Computed values

Task: estimate the GGA-PBEsol result for a neutral Fe antisite on the Pd site (site 4 of 5) in NbFePd14 (space group P4/mmm) (32-atom simulation cell, with respect to the elemental phases).
Answer: defect formation energy 0.2 eV